Simulation summary

nitrided SiO2 on the polar faces of 4H-SiC, Si atom (bonded to 2 O at 1.65 to 1.69 Å, 1 N at 1.76 Å and 1 C at 1.90 Å; 1.9 Å from the defect's centre; 2.1 Å into the amorphous SiO2 from the interface at the Si face (0001) of 4H-SiC) at an O vacancy (charge +1; spin moment 1 μB; 2.0 Å into the amorphous SiO2 from the interface at the Si face (0001) of 4H-SiC) in a stack | r²SCAN ΔSCF on HSE06 geometries (remark: atoms' shifts narrowly missed their lab check; one small model of the interface; the mean of any spin-split line; atoms move off their sites; the carrier is trapped on other atoms nearby; the frozen core made Si's shifts 12% too large in test molecules; includes this model's interface dipole) | Si 2p core-level shift relative to the mean binding energy inside defect-free 4H-SiC: 1.79 eV
SiO2 on Si0.5Ge0.5(001) strained to Si, Si atom (bonded to 4 O at 1.53 to 1.69 Å; 1.5 Å from the defect's centre; 4.0 Å into the amorphous SiO2 from the interface) at an O dangling bond (backed by one Si) (charge -1; 5.5 Å into the amorphous SiO2 from the interface) in a stack | r²SCAN ΔSCF on HSE06 geometries (remark: atoms' shifts narrowly missed their lab check; one small model of the interface; the alloy is an ordered stand-in; the frozen core made Si's shifts 12% too large in test molecules) | ΔE$_{B}$(Si 2p) relative to the same atom in the defect-free system: -2.69 eV
zinc blende gallium arsenide, pair made of Te incorporated on the As sublattice and Si incorporated on the As sublattice, charge 0, atom: Si with 4 Ga at 2.36 to 2.38 Å, part of the defect | PBEsol ΔSCF on r²SCAN geometries (remark: such values missed their lab check; one k-point can split like atoms by about 0.3 eV; the frozen core may make Si's shifts 10 to 20% too large; less sure, as charge may have moved towards the hole) | ΔE$_{B}$(Si 2p) relative to Si_Ga (q = +1): -2.43 eV
Si(001)–HfO$_{2}$ interface, Si atom (bonded to 3 Si at 2.35 to 2.43 Å and 1 Hf at 3.15 Å; 0.0 Å from the defect's centre; 0.3 Å into the Si from the interface) at a Si dangling bond (backed by three Si) (charge -1; 0.3 Å into the Si from the interface) in a stack | PBEsol ΔSCF on HSE06 geometries (remark: atoms' shifts narrowly missed their lab check; one small model of the interface; the frozen core made Si's shifts 12% too large in test molecules) | ΔE$_{B}$(Si 2p) relative to the same atom in the defect-free system: -0.96 eV | initial-state component of the Si 2p CLS vs. the same atom in the defect-free cell: -0.74 eV | final-state (screening) contribution to the Si 2p binding energy shift relative to the same atom in the defect-free structure: -0.22 eV